Relaxed structures from a DFT study of Al on Si's site at the Si core of the 30° Shockley partial in SiC (F-43m)

They can include metastable forms and reference structures, such as a clean host or a free molecule. Learned potentials proposed many of the starting structures, and made any amorphous part.

The defect in the dipole's cell (AlC288Si287, net moment 1 μB), relaxed in r2SCAN:
576
Lattice="16.4965 -15.1155 0.7512 15.6266 15.1155 -0.6638 0 0 12.3218" pbc="T T T"
C 9.607 7.227 -0.273
Si 20.34 5.348 -0.163
C 20.322 7.225 -0.17
Si 11.404 7.854 -0.189
Si 22.092 7.859 -0.226
C 11.421 9.748 -0.171
C 16.854 2.196 -0.05
Si 13.272 2.825 -0.089
Si 18.617 2.831 -0.074
C 13.223 4.71 -0.141
C 18.573 4.713 -0.12
Si 15.003 5.337 -0.12
C 14.987 7.223 -0.132
Si 16.766 7.851 -0.128
C 16.771 9.736 -0.105
Si 13.219 10.37 -0.112
Si 18.547 10.362 -0.123
C 18.569 12.246 -0.073
Si 11.668 0.3 0.043
Si 16.937 0.311 0.037
C 13.268 12.255 -0.046
Si 15.066 12.9 -0.023
C 9.975 -0.363 0.116
Si 9.988 -2.252 0.23
Si 20.637 -2.193 0.185
C 22.515 -5.34 0.319
C 24.308 -2.78 0.334
Si 8.252 -4.815 0.366
Si 24.309 -4.694 0.388
C 8.273 -2.995 0.36
C 6.463 -5.393 0.454
Si 4.705 -2.235 0.547
Si 26.136 -2.192 0.622
C 4.737 -0.338 0.657
Si 3.049 0.317 0.742
C 26.238 -0.328 0.827
C 31.698 -0.321 0.83
Si 29.936 0.31 0.899
C 3.238 2.209 0.912
Si 5.058 2.819 0.974
C 5.098 4.712 1.058
Si 26.549 2.909 1.151
C 26.543 4.781 1.163
Si 6.904 5.316 1.19
Si 8.708 7.87 1.242
C 7.369 -0.502 1.259
C 8.786 2.144 1.318
C 24.769 2.333 1.271
C 10.525 4.7 1.329
Si 22.996 5.386 1.291
C 22.985 7.253 1.298
Si 24.767 0.512 1.437
Si 10.566 2.809 1.386
Si 21.268 2.85 1.408
C 15.904 4.71 1.429
C 21.236 4.729 1.369
Si 12.314 5.334 1.382
Si 17.677 5.34 1.419
C 12.304 7.224 1.364
C 17.658 7.223 1.408
Si 14.092 7.851 1.405
Si 19.432 7.851 1.38
C 14.105 9.74 1.429
C 19.43 9.73 1.399
Si 15.89 10.37 1.445
C 23.128 -0.302 1.546
C 14.181 2.195 1.475
C 19.516 2.204 1.471
Si 15.951 2.825 1.477
C 15.932 12.259 1.505
Si 17.719 12.894 1.495
C 12.525 -0.325 1.621
C 17.848 -0.318 1.589
Si 9.001 0.269 1.572
Si 14.28 0.31 1.585
Si 19.601 0.32 1.561
C 14.405 -12.901 1.693
Si 16.184 -12.273 1.671
C 16.233 -10.38 1.73
Si 18.018 -9.756 1.742
Si 16.22 -4.719 1.74
C 16.174 -2.833 1.691
Si 12.609 -2.21 1.708
Si 17.943 -2.204 1.688
Si 12.695 -9.732 1.781
C 12.692 -7.851 1.797
C 18.032 -7.864 1.766
Si 14.466 -7.229 1.766
Si 19.819 -7.24 1.801
C 14.447 -5.345 1.753
C 19.811 -5.347 1.783
Si 10.888 -4.734 1.817
Si 21.598 -4.716 1.831
C 10.855 -2.852 1.781
C 21.561 -2.822 1.769
Si 7.358 -2.304 1.841
Si 23.345 -2.177 1.8
C 23.415 -7.888 1.92
Si 9.136 -7.245 1.897
C 9.124 -5.378 1.909
C 25.217 -5.334 1.964
Si 5.575 -4.764 2.009
C 5.59 -2.893 2.036
Si 27.024 -4.719 2.108
Si 5.798 0.273 2.114
C 27.057 -2.822 2.177
Si 28.892 -2.203 2.255
C 2.193 -0.327 2.275
Si 0.443 0.313 2.322
C 29.096 -0.352 2.399
Al 27.284 0.334 2.487
C 5.989 2.153 2.504
C 27.386 2.311 2.66
Si 25.665 5.389 2.733
Si 7.816 2.743 2.781
Si 23.885 2.938 2.83
C 7.813 4.662 2.767
C 23.881 4.789 2.818
Si 9.607 5.319 2.842
C 9.608 7.226 2.809
C 13.22 4.706 2.94
Si 20.341 5.351 2.917
C 14.987 7.222 2.948
C 20.324 7.23 2.909
Si 11.403 7.855 2.89
Si 22.095 7.867 2.853
C 11.419 9.75 2.908
C 11.483 2.183 2.969
C 16.856 2.197 3.028
C 22.158 2.228 2.95
Si 13.266 2.819 2.993
Si 18.617 2.832 3.005
C 18.574 4.715 2.959
Si 15.002 5.335 2.961
Si 16.768 7.852 2.953
C 16.777 9.739 2.975
Si 13.216 10.371 2.972
Si 18.558 10.367 2.956
C 13.258 12.255 3.043
C 18.601 12.258 3.006
C 15.192 -0.321 3.131
C 20.489 -0.311 3.128
Si 11.585 0.302 3.135
Si 16.945 0.312 3.114
Si 22.217 0.346 3.062
Si 15.055 12.899 3.06
C 17.062 -12.905 3.199
Si 18.856 -12.277 3.211
C 13.511 -2.839 3.247
Si 15.272 -2.206 3.218
C 9.791 -0.343 3.217
Si 13.526 -12.252 3.255
C 13.578 -10.359 3.304
C 18.906 -10.385 3.283
Si 20.701 -9.766 3.339
Si 15.35 -9.743 3.281
C 15.358 -7.855 3.302
Si 11.803 -7.233 3.35
Si 17.137 -7.233 3.302
C 11.786 -5.356 3.342
C 17.122 -5.345 3.289
Si 13.552 -4.722 3.295
Si 18.902 -4.72 3.306
C 18.855 -2.832 3.253
Si 9.944 -2.219 3.314
Si 20.629 -2.197 3.27
C 10.031 -7.863 3.41
C 20.72 -7.868 3.356
Si 22.515 -7.244 3.432
C 22.518 -5.335 3.4
C 24.319 -2.764 3.415
C 6.456 -5.375 3.534
Si 8.217 -4.735 3.453
Si 24.314 -4.688 3.468
C 8.179 -2.817 3.452
Si 4.767 -2.244 3.623
Si 26.161 -2.189 3.728
C 4.949 -0.35 3.714
Si 3.147 0.302 3.805
C 31.664 -0.322 3.932
Si 29.906 0.31 3.959
C 3.262 2.197 3.986
Si 5.073 2.808 4.047
C 26.312 -0.349 4.093
Si 24.747 0.521 4.116
C 5.104 4.707 4.131
Si 26.55 2.918 4.211
C 24.777 2.335 4.348
C 26.543 4.785 4.261
Si 6.906 5.316 4.267
Si 8.708 7.87 4.321
C 8.752 2.126 4.418
C 10.518 4.691 4.412
C 21.233 4.731 4.45
Si 22.993 5.39 4.375
C 12.302 7.221 4.443
C 22.983 7.255 4.375
Si 10.552 2.795 4.473
Si 21.262 2.851 4.494
C 15.904 4.709 4.509
Si 12.31 5.329 4.463
Si 17.677 5.339 4.499
C 17.657 7.221 4.489
Si 14.092 7.849 4.485
Si 19.431 7.849 4.461
C 14.106 9.737 4.508
C 19.428 9.727 4.483
Si 15.892 10.368 4.524
C 23.167 -0.275 4.621
Si 14.284 0.308 4.647
Si 19.586 0.32 4.65
C 14.183 2.194 4.553
C 19.51 2.205 4.552
Si 15.953 2.825 4.556
C 15.936 12.257 4.579
Si 17.722 12.895 4.566
Si 16.179 -12.273 4.75
C 12.533 -0.328 4.669
C 17.837 -0.319 4.673
C 14.398 -12.903 4.77
C 16.231 -10.38 4.811
Si 18.016 -9.753 4.823
C 18.032 -7.861 4.846
Si 14.466 -7.229 4.848
C 14.446 -5.345 4.837
Si 16.219 -4.719 4.822
C 10.856 -2.857 4.837
C 16.171 -2.834 4.774
C 21.569 -2.812 4.85
Si 12.61 -2.213 4.775
Si 17.939 -2.204 4.77
Si 8.929 0.261 4.824
Si 12.694 -9.73 4.86
C 12.691 -7.85 4.881
Si 19.82 -7.238 4.882
C 19.813 -5.343 4.864
Si 10.888 -4.737 4.884
Si 21.602 -4.71 4.913
Si 23.358 -2.154 4.883
C 23.416 -7.889 4.999
Si 9.136 -7.248 4.959
C 9.125 -5.382 4.955
C 25.218 -5.334 5.046
Si 5.573 -4.769 5.101
C 5.577 -2.902 5.149
Si 7.336 -2.297 5.102
Si 27.025 -4.729 5.192
C 27.06 -2.838 5.272
Si 28.874 -2.212 5.339
C 2.206 -0.325 5.321
Si 0.453 0.314 5.378
Si 5.721 0.29 5.367
C 28.988 -0.315 5.497
Si 27.232 0.342 5.595
C 5.957 2.177 5.603
C 7.341 -0.49 5.682
C 27.371 2.234 5.73
C 7.808 4.671 5.849
Si 25.656 5.396 5.816
Si 7.797 2.758 5.872
Si 23.886 2.914 5.907
C 23.879 4.781 5.895
Si 9.605 5.321 5.923
C 9.608 7.227 5.889
Si 22.092 7.859 5.934
C 11.501 2.184 6.047
C 22.155 2.227 6.027
C 13.224 4.709 6.02
C 18.573 4.713 6.041
Si 15.004 5.336 6.041
Si 20.34 5.348 5.999
C 14.987 7.222 6.029
C 20.322 7.225 5.991
Si 16.767 7.85 6.033
Si 11.405 7.852 5.971
C 11.424 9.745 5.989
Si 13.22 10.37 6.049
Si 18.548 10.361 6.037
Si 22.238 0.346 6.13
C 16.854 2.196 6.111
Si 13.273 2.824 6.072
Si 18.616 2.831 6.088
C 16.772 9.735 6.056
C 18.57 12.246 6.088
C 13.267 12.262 6.116
Si 15.067 12.897 6.137
C 15.175 -0.32 6.215
C 20.494 -0.306 6.195
Si 11.668 0.3 6.204
Si 16.935 0.31 6.197
C 17.065 -12.905 6.273
Si 13.528 -12.269 6.329
Si 18.86 -12.277 6.286
C 13.501 -2.835 6.328
C 18.855 -2.832 6.332
Si 15.265 -2.205 6.3
Si 20.629 -2.192 6.347
C 9.975 -0.363 6.277
C 13.566 -10.376 6.384
C 18.908 -10.385 6.358
Si 15.346 -9.751 6.36
Si 20.703 -9.769 6.415
C 15.355 -7.861 6.383
C 20.722 -7.87 6.435
Si 11.798 -7.229 6.432
Si 17.136 -7.236 6.383
C 11.776 -5.349 6.424
C 17.121 -5.347 6.37
Si 13.547 -4.72 6.376
Si 18.901 -4.72 6.387
Si 9.988 -2.252 6.391
C 10.021 -7.847 6.495
Si 22.516 -7.244 6.512
C 22.519 -5.335 6.481
Si 8.253 -4.815 6.528
Si 24.315 -4.685 6.549
C 8.273 -2.995 6.521
C 24.32 -2.761 6.496
C 6.463 -5.393 6.614
Si 4.706 -2.235 6.708
Si 26.153 -2.172 6.804
C 4.737 -0.338 6.819
Si 3.05 0.317 6.902
C 31.68 -0.322 6.996
Si 29.923 0.317 7.042
C 26.303 -0.281 7.117
C 3.238 2.209 7.073
Si 5.058 2.819 7.135
C 5.099 4.713 7.219
Si 26.526 2.898 7.297
C 26.544 4.769 7.332
C 7.37 -0.502 7.42
C 24.751 2.348 7.423
Si 6.904 5.317 7.351
Si 8.708 7.87 7.402
C 8.786 2.144 7.479
Si 10.566 2.809 7.546
C 10.526 4.7 7.49
C 21.235 4.729 7.532
Si 12.314 5.333 7.543
Si 22.994 5.389 7.453
C 12.305 7.223 7.525
C 22.983 7.256 7.458
Si 19.432 7.85 7.542
C 14.181 2.194 7.637
C 19.515 2.204 7.634
Si 15.952 2.825 7.639
Si 21.268 2.848 7.574
C 15.904 4.709 7.59
Si 17.677 5.339 7.581
C 17.658 7.222 7.569
Si 14.093 7.851 7.565
C 14.106 9.74 7.589
C 19.431 9.73 7.56
Si 15.892 10.369 7.606
C 23.088 -0.31 7.665
Si 9.002 0.269 7.733
Si 14.281 0.309 7.747
Si 19.596 0.32 7.724
C 15.933 12.259 7.665
Si 17.72 12.894 7.655
C 14.4 -12.903 7.848
Si 16.185 -12.274 7.828
Si 17.941 -2.205 7.849
C 12.526 -0.325 7.783
C 17.844 -0.319 7.752
Si 24.73 0.528 7.755
C 16.231 -10.382 7.891
Si 18.017 -9.757 7.903
Si 12.691 -9.737 7.939
C 18.031 -7.865 7.926
Si 14.465 -7.232 7.926
C 14.445 -5.347 7.915
C 19.81 -5.348 7.944
Si 16.219 -4.72 7.901
C 10.855 -2.852 7.943
C 16.172 -2.835 7.852
C 21.556 -2.824 7.929
Si 12.609 -2.21 7.869
C 12.69 -7.856 7.958
Si 19.819 -7.241 7.962
Si 10.887 -4.733 7.978
Si 21.597 -4.715 7.992
Si 7.359 -2.303 8.002
Si 23.334 -2.163 7.951
C 23.415 -7.887 8.081
Si 9.135 -7.244 8.06
C 9.124 -5.377 8.072
C 25.22 -5.332 8.125
Si 5.576 -4.764 8.169
C 5.59 -2.894 8.197
Si 27.027 -4.729 8.268
C 27.066 -2.836 8.338
Si 5.799 0.273 8.274
Si 28.886 -2.217 8.415
C 2.189 -0.327 8.434
Si 0.441 0.314 8.481
C 29.034 -0.322 8.565
Si 27.305 0.326 8.652
C 5.99 2.153 8.665
C 27.38 2.227 8.805
Si 7.816 2.743 8.942
C 7.813 4.662 8.928
Si 25.663 5.387 8.895
Si 23.893 2.947 8.994
C 23.878 4.799 8.981
Si 9.607 5.319 9.002
C 9.608 7.226 8.969
Si 22.094 7.867 9.015
C 11.483 2.183 9.13
C 22.166 2.224 9.112
C 13.22 4.706 9.101
C 18.575 4.715 9.121
Si 15.002 5.335 9.122
Si 20.342 5.35 9.079
C 14.987 7.222 9.109
C 20.324 7.23 9.071
Si 11.404 7.852 9.051
Si 16.768 7.852 9.114
C 11.421 9.746 9.068
C 16.777 9.739 9.135
Si 13.217 10.37 9.131
Si 18.558 10.367 9.117
Si 22.227 0.332 9.217
C 16.858 2.197 9.191
Si 13.266 2.819 9.155
Si 18.619 2.832 9.168
C 13.26 12.261 9.2
C 18.601 12.258 9.166
Si 15.058 12.897 9.22
C 15.193 -0.321 9.294
C 20.49 -0.311 9.291
Si 11.585 0.302 9.296
Si 16.946 0.311 9.278
C 17.06 -12.905 9.358
Si 13.532 -12.266 9.41
Si 18.856 -12.277 9.371
C 18.905 -10.385 9.444
Si 15.347 -9.75 9.441
C 17.12 -5.347 9.45
C 13.512 -2.84 9.408
C 18.854 -2.833 9.413
Si 15.272 -2.206 9.38
Si 20.628 -2.197 9.43
C 9.791 -0.343 9.378
C 13.568 -10.375 9.463
Si 20.701 -9.765 9.5
C 15.354 -7.861 9.463
C 20.721 -7.867 9.517
Si 11.803 -7.235 9.511
Si 17.135 -7.236 9.463
C 11.786 -5.357 9.503
Si 13.552 -4.723 9.456
Si 18.901 -4.721 9.467
Si 9.944 -2.219 9.476
C 10.032 -7.864 9.572
Si 22.516 -7.242 9.593
C 22.521 -5.332 9.56
Si 8.217 -4.733 9.614
Si 24.318 -4.681 9.628
C 8.179 -2.817 9.613
C 24.33 -2.751 9.572
C 6.455 -5.374 9.696
Si 4.768 -2.244 9.783
Si 26.184 -2.188 9.879
C 4.95 -0.35 9.873
Si 3.148 0.302 9.964
C 31.659 -0.324 10.084
Si 29.911 0.316 10.141
Si 24.784 0.523 10.13
C 3.262 2.197 10.146
C 26.429 -0.318 10.18
Si 5.073 2.808 10.208
C 5.104 4.707 10.292
Si 26.545 2.902 10.387
C 26.552 4.772 10.412
Si 6.906 5.316 10.427
C 24.786 2.339 10.511
Si 22.994 5.39 10.538
C 22.983 7.256 10.539
Si 8.707 7.869 10.481
C 8.751 2.126 10.578
Si 10.552 2.795 10.634
C 10.518 4.691 10.573
C 21.235 4.729 10.612
Si 12.31 5.329 10.624
C 12.302 7.221 10.605
C 17.657 7.222 10.65
Si 14.092 7.849 10.645
Si 19.431 7.849 10.623
C 19.428 9.728 10.644
C 14.183 2.194 10.714
C 19.516 2.205 10.715
Si 15.953 2.825 10.717
Si 21.27 2.848 10.653
C 15.904 4.71 10.67
Si 17.677 5.339 10.66
C 14.106 9.737 10.668
Si 15.892 10.369 10.685
C 15.936 12.258 10.74
Si 17.723 12.895 10.726
C 12.533 -0.328 10.83
C 17.844 -0.318 10.838
C 23.205 -0.276 10.777
Si 14.284 0.309 10.809
Si 19.596 0.32 10.812
C 14.397 -12.902 10.931
Si 16.181 -12.272 10.911
C 16.173 -2.834 10.935
Si 12.61 -2.212 10.936
Si 17.941 -2.204 10.932
C 16.229 -10.38 10.972
Si 18.015 -9.753 10.984
Si 12.696 -9.734 11.023
C 12.692 -7.853 11.041
C 18.031 -7.862 11.007
Si 14.466 -7.23 11.009
Si 19.82 -7.238 11.043
C 14.446 -5.346 10.998
C 19.814 -5.343 11.024
Si 10.888 -4.737 11.044
Si 16.22 -4.72 10.983
C 10.856 -2.857 10.997
C 21.572 -2.813 11.007
Si 23.363 -2.151 11.039
Si 8.929 0.261 10.985
Si 9.136 -7.246 11.119
C 9.125 -5.381 11.115
Si 21.603 -4.71 11.072
C 23.415 -7.889 11.159
C 25.217 -5.335 11.205
Si 5.572 -4.769 11.262
C 5.577 -2.902 11.31
Si 7.336 -2.296 11.263
Si 27.024 -4.733 11.351
C 27.06 -2.846 11.426
Si 28.878 -2.213 11.506
C 2.208 -0.324 11.477
Si 0.456 0.315 11.537
Si 5.721 0.29 11.527
C 29.013 -0.319 11.668
Si 27.26 0.331 11.742
C 7.341 -0.49 11.843
C 5.957 2.177 11.764
C 27.382 2.228 11.896
Si 7.797 2.758 12.033
C 7.807 4.671 12.01
Si 25.66 5.396 11.972
Si 23.903 2.909 12.06
C 23.884 4.777 12.057
Si 9.604 5.321 12.084
C 11.5 2.185 12.208
C 22.167 2.228 12.19
Si 22.268 0.351 12.281
C 17.065 -12.904 12.433
Si 18.86 -12.277 12.446
C 15.177 -0.32 12.375
C 20.519 -0.306 12.362
Si 13.534 -12.269 12.499
C 13.569 -10.376 12.546
C 18.907 -10.385 12.518
Si 15.348 -9.75 12.524
C 15.356 -7.86 12.544
Si 17.137 -7.235 12.544
C 17.123 -5.346 12.531
Si 13.547 -4.719 12.536
Si 18.903 -4.719 12.547
C 13.501 -2.835 12.489
C 18.86 -2.83 12.493
Si 15.266 -2.205 12.461
Si 20.703 -9.77 12.576
C 20.72 -7.872 12.596
C 10.022 -7.847 12.65
Si 11.799 -7.229 12.591
C 11.777 -5.349 12.584
Si 22.514 -7.247 12.673
